{"formula": "Be3ZnO4", "sg": "No. 121", "case": "(100) surface plane, 8.0-Å-thick slab", "xc": "DFT (PBEsol)", "VBM depth below vacuum [eV]": 6.87}
{"formula": "Mg2TaN3", "sg": "No. 12", "case": "(010) surface plane, 4.6-Å-thick slab", "xc": "HISS+SOC", "remark": "doubtful: it includes the strain energy of another functional's geometry", "surface energy [J/m^2]": 4.04}